Task: estimate the r2SCAN+rVV10 result for a neutral V_{Te} center (site 3 of 4) in NbMo₂Se₂Te₄ in P3m1, #156 (36 atoms/cell).
Answer: mean outward shift of the defect site's first shell of neighbours -0.125 Å and largest shift of a host atom 0.139 Å

Task: estimate the r²SCAN result for a neutral Ge_{Te} center (site 1 of 5) in Sn₄Ge₂STe₅ in P3m1, #156 (36 atoms/cell) (remark: doubtful: the cells may differ in a second way, such as a distortion that only some of them made, so their differences needn't come from the stated change).
Answer: mean outward shift of the defect site's first shell of neighbours -0.472 Å and largest shift of a host atom 0.612 Å

Q: What does r²SCAN give for a neutral H vacancy in BaHAt in P4/nmm (24-atom cell)?
A: The mean outward shift of the defect site's first shell of neighbours is 0.045 Å and the largest shift of a host atom is 0.045 Å.

Task: estimate the r²SCAN result for a neutral As_{Mg} center (site 1 of 3) in CsMg₃CdAs₃ in Pmm2, #25 (32 atoms/cell).
Answer: mean outward shift of the defect site's first shell of neighbours 0.110 Å and largest shift of a host atom 0.169 Å

Task: estimate the r²SCAN result for a neutral V_{Cu} center in Ti₆MoCu in I4/mmm, #139 (32 atoms/cell).
Answer: mean outward shift of the defect site's first shell of neighbours -0.086 Å and largest shift of a host atom 0.112 Å

Task: estimate the r²SCAN result for a neutral Pt_{Ga} center in CaScPt₂Ga₂ in P-3m1, #164 (36 atoms/cell).
Answer: mean outward shift of the defect site's first shell of neighbours -0.012 Å and largest shift of a host atom 0.182 Å

Q: What does r²SCAN give for a neutral Cd vacancy (site 4 of 4) in Cd4Hg2S5Se in P3m1 (36-atom cell)?
A: The mean outward shift of the defect site's first shell of neighbours is -0.087 Å and the largest shift of a host atom is 0.207 Å.

Task: estimate the r2SCAN+D3(BJ) result for a neutral V_{Se} center (site 2 of 9) in Ta₂Sn₃SSe₉ in P3m1, #156 (45 atoms/cell).
Answer: mean outward shift of the defect site's first shell of neighbours 0.407 Å and largest shift of a host atom 0.446 Å

Q: What does r²SCAN give for a neutral Sc_{Y} center in Y₂Sc₂BBr₅ in C2/m, #12 (30 atoms/cell)?
A: The mean outward shift of the defect site's first shell of neighbours is -0.068 Å and the largest shift of a host atom is 0.132 Å.

Task: estimate the r²SCAN result for a neutral V_{Ca} center in CaAu₂Si₂ in I4/mmm, #139 (25 atoms/cell).
Answer: mean outward shift of the defect site's first shell of neighbours -0.007 Å and largest shift of a host atom 0.031 Å

Q: What does r²SCAN give for a neutral V_{Ni} center (site 5 of 8) in FePtPd₂Ni₁₂ in Pmm2, #25 (32 atoms/cell)?
A: The mean outward shift of the defect site's first shell of neighbours is -0.019 Å and the largest shift of a host atom is 0.076 Å.

Task: estimate the r²SCAN result for a neutral Ir-on-La antisite in LaIrCoP2 in I-4m2 (25-atom cell).
Answer: mean outward shift of the defect site's first shell of neighbours -0.018 Å and largest shift of a host atom 0.279 Å

Q: What does r²SCAN give for a neutral V_{Mg} center in ordered Mg₀.₅Hg₀.₅Se in Pmn2₁, #31 (32 atoms/cell)?
A: The mean outward shift of the defect site's first shell of neighbours is -0.144 Å and the largest shift of a host atom is 0.259 Å.

Task: estimate the PBEsol result for a neutral V_{P} center (next to 1 Co, 2 Fe and 1 P) in FeCoP₄ in P2/m, #10 (24 atoms/cell).
Answer: mean outward shift of the defect site's first shell of neighbours 0.136 Å and largest shift of a host atom 0.242 Å

Q: What does HSE06 give for a neutral V_{Mn} center (site 1 of 3) in Mn₃WO₆ in R3, #146 (40 atoms/cell) (remark: doubtful: the result may have an error that comes from the set-up or the analysis)?
A: The mean outward shift of the defect site's first shell of neighbours is 0.249 Å.

Q: What does r²SCAN give for a neutral V_{O} center (site 4 of 4) in Ba₂SrCr₂O₈ in R3m, #160 (26 atoms/cell)?
A: The mean outward shift of the defect site's first shell of neighbours is 0.447 Å and the largest shift of a host atom is 0.456 Å.